When an m-Hf0.5Zr0.5O2 (-111) slab in vacuum (P21/c, 6 cation layers) (Hf/Zr alternate-plane ordering, clean, 2 Dy-for-Hf substitution and 1 V_O per 44 Å² surface unit cell, dopants in the surface cation plane) is calculated with r2SCAN+rVV10 (remark: not checked against measurements), the Dy incorporation energy per Dy (bixbyite Dy2O3 in, monoclinic HfO2 out) is -0.363 eV per Dy and the change in E_vac(dopant side) − E_vac(far side) due to doping is -1.08 eV.